We ran PET-OMat-S (machine-learned potential) on TaCrP (P-62m, no. 189) and found that its formation enthalpy is -0.69 eV atom⁻¹.